formula, symmetry, case, functional, remark, result
Sn₂Ag₂La(100), I4/mmm, film 4.5 angstroms in thickness, HSE12, -, calculated electronic band gap 0.00 eV
WMoSSe3, Pmc21, "sheet, 2 layers", r²SCAN+D3(BJ), doubtful, ionization potential 5.59 eV
Sn₄AuIr, P4/mmm, -, HSE, -, density of states N(E) averaged over approximately EF ± 0.2 eV 0.300 states/eV per atom
PtPdSi2, P21/m, "(010) surface, 3.6 Å film", GGA-PBEsol, -, density of states N(E) averaged over approximately EF ± 0.2 eV 0.635 states/eV per atom
Ge2SbSe3, P-1, -, r²SCAN, -, density of states N(E) averaged over approximately EF ± 0.4 eV 0.200 states/eV per atom
AlGa₆P₄As₃, Imm2, "Si substituting for P (SiP) (site 2 of 4), substituted fraction x = 1/8", PET-OMat-S (machine-learned potential), -, ΔE_sub 1.43 eV
Ni₃W, P6₃/mmc, -, MACE-MPA-0 (machine-learned potential), without LO-TO splitting, maximum zone-center phonon frequency (no LO-TO splitting) 230 cm⁻¹
Zn₄Pt₅Sc, P4/mmm, -, r²SCAN, -, length of lattice vector a 2.911 Å; unit cell dimension c 17.37 Å; mass density 14.46 g/cm^3; average nearest-neighbor distance 2.673 Å; shortest interatomic contact 2.642 Å
dehydroxylated pyrophyllite (Al₂Si₄O₁₁), P1̄, "two-dimensional structure, 2-layer", vdW-DF-C09, -, ionization potential 6.91 eV
Pt5Cu, P4/mmm, "neutral C interstitial, 24-atom cell, Pt-rich", MACE-MPA-0 (machine-learned potential), -, formation energy E_f 1.83 eV
Ga₉Cd₂ZnLa₃, F222, -, r²SCAN, -, formation enthalpy -0.55 eV atom⁻¹
cubic PdSe₂, -, "Zr substituting for Pd (ZrPd), substituted fraction x = 1/8", TASK, -, density of states N(E) averaged over approximately EF ± 0.4 eV 0.578 states/eV per atom
Cr₂MoW₃(110), P4/mmm, film 6.5 angstroms in thickness, r²SCAN+rVV10, -, density of states N(E) averaged over approximately EF ± 0.2 eV 0.858 states/eV per atom
NiSi₂, I4/mmm, "Au substituting for Ni (AuNi), doped with 25% gold and biaxially strained by -0.75% in the (001) plane", LAK, -, density of states N(E) averaged over approximately EF ± 0.4 eV 0.313 states/eV per atom
Cd4ZnSSe4, R3m, "neutral Cd vacancy (site 4 of 4), 30-atom cell", HSE, "doubtful: the moment doesn't fit the electron count, so bands are partly filled on this k-mesh", calculated width of the largest electronic gap close to EF 1.210 eV; calculated energy gap between occupied and unoccupied states 0.000 eV; net spin magnetisation per cell 1 Bohr magnetons; maximum spin magnetic moment on a single atom 0.466 Bohr magnetons
Au₄SiGeO₆, P1, -, PBEsol+D3(BJ), -, effective mass of electrons 0.73 m₀
VSe, Cmcm, "Pt substituting for vanadium (Pt_V), substituted fraction x = 1/16", GGA-PBEsol, doubtful, ΔE_sub 1.56 eV
IrCa₆Sr₂, Fm3̄m, -, SG4, doubtful: it includes the strain energy of another functional's geometry, formation enthalpy -0.09 eV atom⁻¹
Sc₃GeN₂, P6₃/mmc, "As substituting for N (AsN), substituted fraction x = 1/12", DFT-LDA, doubtful: it includes the strain energy of another functional's geometry, ΔE_sub 4.07 eV
SnTeS₄, Pmn2₁, "two-dimensional structure, 2-layer", r²SCAN+D3(BJ), -, EA 5.10 eV
PrKO₂, R3̄m, -, PBEsol+SOC, -, density of states N(E) averaged over approximately EF ± 0.2 eV 1.417 states/eV per atom; maximum spin magnetic moment on a single atom 1.833 Bohr magnetons; maximum on-site orbital magnetic moment (absolute value) 1.302 Bohr magnetons
AlFe₂LaO₆(100), Imm2, film 8.4 angstroms in thickness, HSE03, -, EA 4.72 eV
GaY₈Sb₃Te₄, R3̄m, -, HSEsol, -, density of states N(E) averaged over approximately EF ± 0.4 eV 0.238 states/eV per atom
ScLaO₃, P2₁/m, -, DFT-LDA, doubtful: it includes the strain energy of another functional's geometry, formation enthalpy -3.83 eV atom⁻¹
Zn₂IrGe, -, "(0001) thin film, ~8 Å thick, indexed on the ordered crystal's axes, outermost Zn replaced by Hg", TASK, -, density of states N(E) averaged over approximately EF ± 0.2 eV 0.416 states/eV per atom
Ni₅Ru₄V₄(100), I4/m, film 9.2 angstroms in thickness, HISS, -, work function Φ 4.27 eV
MgNi2P2, I4/mmm, "Pt substituting for Ni, 1 in 10", GGA-PBEsol, -, density of states N(E) averaged over approximately EF ± 0.4 eV 0.407 states/eV per atom
RhFe₄Ta, F4̄3m, "Ru substituting for Fe (RuFe), substituted fraction x = 1/16", mBEEF, doubtful: it includes the strain energy of another functional's geometry, ΔE_sub 0.21 eV
FeLiCs₂Cl₆, -, "(110) thin film, t ≈ 14 Å, outermost Cl atoms replaced with F", HSE, -, maximum spin magnetic moment on a single atom 4.170 Bohr magnetons
Mn₃CrTa₂, R3̄m, -, PBEsol+DMFT, -, largest lasting magnetic moment of any d shell in the paramagnetic regime 0.884 Bohr magnetons; max. instantaneous d moment 2.200 Bohr magnetons
SnPb₂S₃, Immm, -, GGA-PBEsol, -, volume 25.1 Å^3/atom
Cu₃Ba₃Si₂, R3̄m, "neutral antisite Cu on the Si sublattice (CuSi), 32 atoms per supercell, pure elements as reference", GGA-PBEsol, -, formation energy E_f 1.81 eV